First-principles data

DFT (r2SCAN) gives Sr2YIrO6 in P21/c an average Bader charge of Sr of 1.62 e, an average Bader charge of Y of 2.17 e, an average Bader charge of Ir of 2.06 e and an average Bader charge of O of -1.25 e.

DFT (r2SCAN) predicts that Ca5Rh2Zn5 in C2/m has a ΔEf of -0.34 eV per atom.

DFT (r2SCAN) gives Ga3AuPt4Ca2 in P-4m2 an atomic volume of 18.9 Å3/atom.

hybrid DFT (HSE06) gives CrPtLaO6 in P-31c a computed Eg^dir of 1.07 eV.

r2SCAN+U+rVV10 gives MnPbTl2Cl6 in P-1 a magnitude of e²qQ/h at the Mn site of 6.27 MHz and a highest NQR transition frequency for Mn of 1.83 MHz.

r2SCAN+rVV10 predicts that RhTeI in P21/m has a me* of 0.38 m_e.

DFT (r2SCAN) predicts that Al13Ca7 in P-3m1 has a free-carrier plasma energy without interband screening of 3.58 eV, a lowest unscreened intraband plasma energy over electric-field directions of 2.32 eV, a ħω of the lowest plasmon of 12.94 eV, a negative of the ratio of the real to the imaginary part of the permittivity at 633 nm of 0.08, a percentage of solar radiation absorbed by an opaque slab of 37 % and a T_lum (film thickness 10 nm) of 21 %.

DFT (r2SCAN) gives PtNaF6 in R-3 a density of states at the Fermi level of 0.33 per eV per atom.

r2SCAN+rVV10 gives OsNaRbCl6 in C2 a maximum spin moment within an atomic sphere of 1.20 μB.

r2SCAN+rVV10 predicts that C4H12I5N in C2/c has a mh* along b of 1.7 m_e, a valence-band hole effective mass at an angle of 8° to a of 1.9 m_e and a hole effective mass at 8° from the normal to the ab plane of 12 m_e.

r2SCAN+rVV10 predicts that Tl3LiCl6 in P21/c has a hole effective mass at 2° from the normal to the ab plane of 1.3 m_e, a mh* along b of 1.6 m_e and a valence-band hole effective mass at an angle of 2° to a of 4.3 m_e.

r2SCAN+U predicts that Fe2LaBaO6 in P4/mmm has a compression modulus of 173 GPa.

r2SCAN + SOC predicts that IrMnCrGe in F-43m has a Cr orbital magnetic moment (spin quantization axis along a) of 0.022 μB, a Mn orbital magnetic moment (spin quantization axis along a) of 0.034 μB and an Ir orbital magnetic moment (spin quantization axis along a) of 0.017 μB.

DFT (r2SCAN) gives the 119Sn Mössbauer spectrum of Tb3CuSnSe7 in P63 a Sn isomer shift relative to CaSnO3 or SnO2 of 1.65 mm/s, an electric quadrupole splitting at the tin nucleus of 0.17 mm/s, a tin electric field gradient (Vzz) of -2.01 ×10²¹ V/m² and an EFG asymmetry parameter η at the Sn site of 0.00.

hybrid DFT (HSE06) gives RaPo in Fm-3m a computed Eg^dir of 2.21 eV, a computed band gap including spin-orbit coupling of 1.40 eV and a computed SOC-corrected minimum direct gap of 1.40 eV.

DFT (r2SCAN) gives MnBi3Ba4O12 in Im-3m (remark: metallic, and in good metals electrons carry most of the heat) a Pugh's ratio B/G of 1.72, a P-wave velocity VP of 5.49 km s⁻¹, a shear wave velocity of 3.14 km s⁻¹, an average sound velocity of 3.49 km s⁻¹, a characteristic Debye temperature Θ of 418 K and a theoretical minimum κL of 1.1 W/(m·K).